{"formula": "amorphous InGaZnO₄ with a low mass density of 5.24 g cm⁻³", "case": "metal atom (of those within 4 Å) whose 1s level changes most at interstitial H (charge +1)", "xc": "r²SCAN ΔSCF", "remark": "not checked against measurements; a learned potential made the glass; without the cell's charged background, about 0.2 eV higher per unit of positive charge; most sites include a lasting rearrangement of the glass", "In 3d binding energy minus its mean value in the defect-free film (averaged over 7 In sites) [eV]": 0.24, "minimum In 3d core-level shift (CLS) across 7 In sites, referenced to the mean In binding energy in the defect-free film [eV]": -0.11, "XPS binding-energy shift of In 3d from the indium average in the defect-free film (highest value among 7 sites where the probed atom is In) [eV]": 0.65}
{"formula": "amorphous In-Ga-Zn-O (In:Ga:Zn = 2:1:2)", "case": "In atom (neighbours O at 2.02, 2.11, 2.14 and 2.23 Å; nearest metal Ga at 2.95 Å; 2.4 Å from the defect) at an O vacancy (charge +2; the missing O was bonded to 2 In and 1 Ga; nearest metals Ga at 2.0 Å, In at 2.4 Å, In at 2.4 Å, Zn at 3.1 Å and Ga at 3.3 Å)", "xc": "r²SCAN ΔSCF", "remark": "not checked against measurements; a learned potential made the glass; without the cell's charged background, about 0.2 eV higher per unit of positive charge", "ΔBE(In 3d) relative to the In mean in the defect-free film [eV]": 0.97}